{"formula": "monoclinic ordered MoSe₀.₇₅Te₁.₂₅", "sg": "Pm, #6", "case": "Sb substitutional on Se (SbSe) (site 1 of 3), 1-in-6 replacement", "xc": "r²SCAN+rVV10", "a [Å]": 6.025, "lattice constant b [Å]": 3.474, "c [Å]": 13.69, "average distance from the dopant site to its 3 nearest neighbors [Å]": 2.736, "per-atom volume change ΔV/V0 [%]": 0.345}
{"formula": "monoclinic K₂ScTe₄Y", "sg": "P2/m, #10", "xc": "r²SCAN", "a [Å]": 7.628, "lattice constant b [Å]": 4.399, "c [Å]": 8.539}
{"formula": "tetragonal Co₃Fe₄Ni₉", "sg": "P4̄m2, #115", "case": "Pd substitutional on Ni (PdNi) (site 3 of 5), Pd doping level: 5.56%", "xc": "r²SCAN", "a [Å]": 3.550, "c [Å]": 13.99, "average distance from the dopant site to its 12 nearest neighbors [Å]": 2.542, "per-atom volume change ΔV/V0 [%]": 1.428}
{"formula": "Au3Cu", "sg": "Pm-3m", "case": "Cr substituting for Au, 1 in 24", "xc": "r²SCAN", "a [Å]": 4.006, "average distance from the dopant site to its 12 nearest neighbors [Å]": 2.804, "per-atom volume change ΔV/V0 [%]": -0.458}